First-principles data

[transition-state theory on HSE06-D3(BJ)//r2SCAN+rVV10] a-SiO2 (4.1 OH/nm²), reaction O-[C4H12NSi]* + HfI4 → O-HfI3* + [C4H12NSi]I at a full inhibitor layer of bis(dimethylamino)dimethylsilane (bound by SiMe2(NMe2)2 + H* → SiC4H12N* + C2H7N; 2.1 per nm²), at a gas pressure of 10 Pa, in a 1.45 nm² simulation cell (remark: not checked against measurements; one patch of a glass that a learned potential made; the slab has a lower form; with estimated vibrations): log10 of the forward rate constant from the adsorbed state (s⁻¹) at 250 °C = -3.5
[transition-state theory on optB88-vdW//r2SCAN+rVV10] a-Si3N4 surface bearing 4.3 NH2 groups and 4.3 NH groups per nm², reaction [C2H3O2]* + HfI4 → I* + [C2H3O2]HfI3 at a full inhibitor layer of acetic acid (bound by AcOH + NH2* → C2H3O2* + NH3; 4.3 per nm²), less one molecule per cell,, at a gas pressure of 10 Pa, in a 1.16 nm² simulation cell (remark: not checked against measurements; its edge-sharing tetrahedra may be unusually reactive; one patch of a glass that a learned potential made; the slab has a lower form; with estimated vibrations): log10 of the forward rate constant from the adsorbed state (s⁻¹) at 250 °C = -10.3